Simulation summary

Crystal, Symmetry, System, Functional, Remark, Result
[In(HO2)(H2O)5]²⁺ + HO2⁻ = [In(HO2)2(H2O)4]⁺ + H2O (aqueous), -, "ligand, in any protonation state: peroxide", r²SCAN-D4/SMD//B3LYP-D4 with 12 explicit outer waters, the same calculation in ωB97M-V/SMD missed its lab check; the method's mean absolute error on like measurements is 1.9 log units; a structure keeps a stray imaginary mode, log10 of the binding constant at 25 °C 2.2
"Ru (0001), bare", -, "reaction Ru(cymene)(chd) → C16H21Ru* + H* (by C-H scission; Ru(cymene)(chd) = (1,3-cyclohexadiene)(p-cymene)ruthenium) at a full inhibitor layer of acetylacetone (enol) (bound by Hacac → C5H7O2* + ½ H2; 2.5 per nm²), 1.57 nm² periodic slab model", r²SCAN+rVV10, "not checked against measurements; the inhibitors move aside, over an unknown barrier", "transition-state energy (relative to the separated reactants) 1.04 eV; activation barrier (from the adsorbed state) 2.09 eV; shift of the transition-state energy by the inhibitor (inhibited less uninhibited surface, each at its best site) 3.41 eV"
free-standing 2H-MoS2 monolayer with Ga at the Mo site, -, -, r²SCAN+rVV10, "a lower bound, as the guest's own compounds aren't counted; not checked against measurements", "formation energy when neutral (Mo-rich, with Ga from solid Ga) 4.75 eV; formation energy when neutral (S-rich, with Ga from solid Ga) 1.97 eV"
gas-phase reaction [GeI2]2 → 2 GeI2, -, -, ωB97M-V//PBE0-D3(BJ), not checked against measurements, dissociation enthalpy at 298 K 88.5 kJ/mol; Gibbs energy of reaction at 298 K and 1 bar 36 kJ/mol; Gibbs energy of reaction at 500 K and 1 bar -4 kJ/mol; Gibbs energy of reaction at 700 K and 1 bar -43 kJ/mol
hexagonal indium nitride, P63mc, "glide on (10-10) with slip vector 1/3[-12-10], for the 2.05 Å interplanar gap, with 2×10²⁰ conduction electrons per cubic centimetre", r²SCAN, not checked against measurements, unstable stacking fault energy (relaxed only along the normal) 1495 mJ/m²; fraction of the slip at the energy's maximum (relaxed only along the normal) 0.5; greatest restoring stress (relaxed only along the normal) 13.83 GPa
ZnInGaO4, R3m, "vanadium (V, which isn't a vacancy) on Ga's site", r²SCAN, -, "distance from the V atom to its nearest neighbour, O (charge +2) 1.78 Å; displacement of the V atom from the lattice site (charge +2) 0.03 Å; distance from the V atom to its nearest neighbour, O (charge +1) 1.79 Å; displacement of the V atom from the lattice site (charge +1) 0.06 Å; distance from the V atom to its nearest neighbour, O (charge 0) 1.92 Å; displacement of the V atom from the lattice site (charge 0) 0.02 Å"
gas-phase dissociative electron attachment e⁻ + TeCl(SMe) → TeCl + SMe⁻, -, -, B2GP-PLYP-D3(BJ)//ωB97X-D3(BJ), not checked against measurements, thermochemical threshold energy at 0 K 0.47 eV
gas-phase reaction In(tfac)3 → In(tfac)2 + tfac, -, tfac: trifluoroacetylacetonato, a collision-limit estimate on r²SCAN-D4//PBE0-D3(BJ), not checked against measurements, log10 of an upper bound on the high-pressure rate constant in s⁻¹ (200 °C) -19.5; log10 of an upper bound on the high-pressure rate constant in s⁻¹ (300 °C) -12.4; log10 of an upper bound on the high-pressure rate constant in s⁻¹ (400 °C) -7.4
gas-phase dissociative electron attachment e⁻ + Ag(Me-amd) → Ag⁻ + Me-amd, -, "Me-amd: N,N'-dimethylacetamidinato", ωB97M-V//ωB97X-D3(BJ), not checked against measurements, thermochemical threshold energy at 0 K 0.93 eV
HfSiO4, I41/amd, "Sn on Hf's site, charge 0, atom: O with 1 Si at 1.63 Å, 1 Sn at 2.09 Å and 1 Hf at 2.26 Å, 2.1 Å from the defect", PBEsol ΔSCF on r²SCAN geometries, such values missed their lab check, core-level O 1s binding-energy shift (relative to the perfect crystal) 0.12 eV
Ge (Fd-3m) with Bi on 1.56% of the Ge sites (6.8×10²⁰ cm⁻³), -, "periodic array of neutral dopants, at the undoped r2SCAN lattice, no spin-orbit coupling, conduction band edge taken at L", HSE06 on r²SCAN geometries, not checked against measurements; the band edge that is followed isn't the host's outermost in this method, theoretical band gap of the undoped host 0.734 eV
"polar orthorhombic (Pca21) HfO2 with La on 12.5% of the cation sites, Ge on 6.25% of the cation sites and compensating vacancies on 3.12% of the O sites", -, "stress-free, one quasi-random Hf26La4Ge2O62 cell", r²SCAN, not checked against measurements; the polar phase is strongly distorted, lattice constant a 5.345 Å; lattice constant b 5.121 Å; lattice constant c 5.116 Å
cubic nickel monoaluminide, Pm-3m, "V_Ni–O complex, O with 4 Al and 1 Ni neighbors, including Ni vacancy formation, chemical potentials from gaseous O2 for O and the pure element for Ni", PBEsol on rescaled r²SCAN geometries, not checked against measurements, solution energy (without zero-point energy) -0.95 eV; solution energy (with zero-point energy from r2SCAN) -0.93 eV
clean TiN(100), -, "tricarbonyl(cycloheptatriene)molybdenum adsorbed on a full inhibitor layer of butanethiol (bound by BuSH → C4H9S* + ½ H2; 5.6 per nm²), less one molecule per cell,, 1.78 nm² periodic slab model", transition-state theory on optB88-vdW//r²SCAN+rVV10, not checked against measurements; the reference layer relaxed to a lower form; with estimated vibrations, log10 of the rate constant of molecular desorption in s⁻¹ (150 °C) 10.5; log10 of the rate constant of molecular desorption in s⁻¹ (250 °C) 12.0; log10 of the rate constant of molecular desorption in s⁻¹ (350 °C) 12.9
"hydroxylated m-HfO2(-111) (2.3 terminal OH nm⁻², 2.3 bridging OH nm⁻²)", -, "reaction O-Hf(NEtMe)3* → O-Hf(NEtMe)(NMeCHMe)* + HNEtMe (hydrogen transfer between ligands; following O-H* + Hf(NEtMe)4 → O-Hf(NEtMe)3* + HNEtMe; the grafted Hf is bonded to two O of the surface), 1.31 nm² simulation cell", r²SCAN+rVV10, -, length of the new Hf-C bond in the product 2.23 Å
gaseous Rh(acac)(C2H4), -, name: (acetylacetonato)(ethylene)rhodium, ωB97X-D3(BJ), -, zero-point energy 4.582 eV